First-principles data

Within DFT (r2SCAN), the B_Si substitutional defect at the (110) twin boundary in MnP-type NiSi (substitutional at the most open Si site, one solute per 0.68 nm²) (remark: not checked against measurements) is found to have a bulk-to-segregation-site energy difference for the solute, substitutional in bulk NiSi as reference (negative = exothermic segregation) of 0.16 eV.